With rVV10, we obtain for TiSnS₃Se (Pm) (at 4 GPa) a lowest Γ-point phonon frequency excluding acoustic modes (imaginary reported as negative) of 16.73 cm⁻¹.
With r²SCAN, we obtain for Cd₄LaY (F4̄3m) a lowest Γ-point phonon frequency excluding acoustic modes (imaginary reported as negative) of 60.82 cm⁻¹.
Calculations on La₆InAgZn₄ (I4/mmm) with PET-OMat-S (machine-learned potential) yield a lowest Γ-point phonon frequency excluding acoustic modes (imaginary reported as negative) of 27.94 cm⁻¹.
Calculations on Li₂MgZnSb₂ (P4̄m2) with GGA-PBEsol yield a lowest Γ-point phonon frequency excluding acoustic modes (imaginary reported as negative) of 62.27 cm⁻¹.
With CHGNet 0.3.0+D3(BJ) (machine-learned potential), we obtain for 2H-SnS₂ (P3̄m1) a lowest Γ-point phonon frequency excluding acoustic modes (imaginary reported as negative) of 150.6 cm⁻¹.
Calculations on Ba₃SrNb₂O₉ (P3̄m1) with r²SCAN yield a lowest Γ-point phonon frequency excluding acoustic modes (imaginary reported as negative) of -88.69 cm⁻¹.
Calculations on YPSe₄ (P1̄) (at 0.5 GPa) with r²SCAN+D3(BJ) yield a lowest Γ-point phonon frequency excluding acoustic modes (imaginary reported as negative) of 56.52 cm⁻¹.
Calculations on Cd₃ZnS₃Te (P3m1) (under biaxial strain of -3% in the (0001) plane) with Stillinger-Weber (force field) yield a lowest Γ-point phonon frequency excluding acoustic modes (imaginary reported as negative) of 46.33 cm⁻¹.
Calculations on MgCd₂ZnSO₃ (Pm) (under uniaxial strain of +1.6% in the [010] direction, other dimensions fixed) with GGA-PBEsol yield a lowest Γ-point phonon frequency excluding acoustic modes (imaginary reported as negative) of 62.63 cm⁻¹.
Calculations on ordered In₀.₂Ga₀.₈P (R3m) with GGA-PBEsol yield a lowest Γ-point phonon frequency excluding acoustic modes (imaginary reported as negative) of 47.02 cm⁻¹.
Calculations on VIr₅ (P4/mmm) (constrained to the VPt₅ lattice) with r²SCAN yield a lowest Γ-point phonon frequency excluding acoustic modes (imaginary reported as negative) of 61.07 cm⁻¹.
Calculations on Ti₂Ag (I4/mmm) (uniaxial [001] strain of -1%) with HSE06 yield a lowest Γ-point phonon frequency excluding acoustic modes (imaginary reported as negative) of 131.7 cm⁻¹.
With rVV10, we obtain for BiInSe₃ (R3m) a lowest Γ-point phonon frequency excluding acoustic modes (imaginary reported as negative) of 39.19 cm⁻¹.
With HSE06, we obtain for MgPd₃Au₂ (P3̄m1) a lowest Γ-point phonon frequency excluding acoustic modes (imaginary reported as negative) of 74.70 cm⁻¹.
With SevenNet-0 (machine-learned potential), we obtain for Cd3Se2Te (P3m1) (+3% biaxial strain in the (0001) plane) a lowest Γ-point phonon frequency excluding acoustic modes (imaginary reported as negative) of 18.85 cm⁻¹.
Calculations on ordered Hg₀.₅Zn₀.₅Se (I4̄2d) (at 4.5 GPa) with GAM yield a lowest Γ-point phonon frequency excluding acoustic modes (imaginary reported as negative) of 28.34 cm⁻¹.